First-principles data

When FeNi2Pt (P4/mmm) is calculated with r2SCAN meta-GGA, the plasma frequency is 5.83 eV, the rms Fermi velocity is 5.45 ×10⁵ m/s, the resistivity times mean free path is 10.3 ×10⁻¹⁶ Ω m², the lowest plasma frequency is 5.80 eV, the highest plasma frequency is 5.85 eV and the resistivity times mean free path along best axis is 10.2 ×10⁻¹⁶ Ω m².

We ran r2SCAN meta-GGA on Ta2Pd9Ag (P4/mmm) and found that its plasma frequency is 3.08 eV, its rms Fermi velocity is 5.30 ×10⁵ m/s, its resistivity times mean free path is 30.0 ×10⁻¹⁶ Ω m², its lowest plasma frequency is 2.17 eV, its highest plasma frequency is 3.45 eV and its resistivity times mean free path along best axis is 24.0 ×10⁻¹⁶ Ω m².

We ran r2SCAN meta-GGA on Nd5As2O10Cl (C2/m) and found that its bulk over shear modulus is 2.47, its longitudinal sound speed is 5.02 km/s, its transverse sound speed is 2.57 km/s, its mean sound speed is 2.88 km/s, its Debye temperature is 341 K and its minimum lattice thermal conductivity is 0.89 W/(m K).

We ran r2SCAN+rVV10 on TlAlS2 (C2/c) and found that its electrons per atom (filled shells, Tl 6s) is 1.9, its band centre from the valence band top (filled shells, Tl 6s) is -4.00 eV, its electrons per atom (filled shells, Tl 6p) is 0.8, its electrons per atom (filled shells, Al 3p) is 1.6, its electrons per atom (filled shells, S 3p) is 4.7 and its band centre from the valence band top (filled shells, S 3p) is -2.30 eV.

We ran r2SCAN meta-GGA on MnCoAs2 (P-3m1, no. 164) and found that its plasma frequency is 4.85 eV, its rms Fermi velocity is 6.67 ×10⁵ m/s, its resistivity times mean free path is 14.6 ×10⁻¹⁶ Ω m², its lowest plasma frequency is 4.29 eV, its highest plasma frequency is 5.11 eV and its resistivity times mean free path along best axis is 13.2 ×10⁻¹⁶ Ω m².

When Ca5AgSn4 (P4/mmm, no. 123) is calculated with r2SCAN meta-GGA, the unscreened plasma energy of free electrons is 5.40 eV, the least unscreened plasma energy over polarisations is 1.90 eV, the lowest plasmon is 11.77 eV, the plasmonic quality −ε1/ε2 at 633 nm is 0.90, the sunlight absorbed by an opaque piece is 34 % and the daylight through a 10 nm film is 45 %.

When Cs2YbBr2F2 (I4/mmm, no. 139) is calculated with r2SCAN+rVV10, the shear modulus is 12.9 GPa, the Young's modulus is 33.5 GPa, the Poisson ratio is 0.30, the density is 5.35 g/cm³, the hydrostatic bulk modulus is 26.2 GPa and the universal anisotropy index is 3.8.

When La4Ir2Sn3Ge2 (C2/m) is calculated with r2SCAN meta-GGA, the elastic constant (C46) is 10.2 GPa.

We ran r2SCAN meta-GGA on Sc5RuGa4 (P4/mmm, no. 123) and found that its reflectance (450 nm) is 56 %, its reflectance (550 nm) is 56 %, its reflectance (633 nm) is 59 % and its reflectance (650 nm) is 59 %.

When Ag5InF8 (I-4, no. 82) is calculated with r2SCAN+SOC, the valence spin splitting is 12 meV and the conduction spin splitting is 0.00 meV.

We ran r2SCAN+rVV10 on Au2SbS2 (C2/m, no. 12) and found that its gap slope with pressure is -137 meV/GPa, its calculated gap slope with log volume is 4.13 eV, its calculated least direct gap slope with log volume is 2.72 eV and its hydrostatic bulk modulus is 30.1 GPa.

We ran r2SCAN+U on Mg30CoVO32 (P4/mmm, no. 123) and found that its nearest neighbours (Mg–O) is 2.07 Å, its nearest neighbours (Co–O) is 2.09 Å and its nearest neighbours (V–O) is 2.12 Å.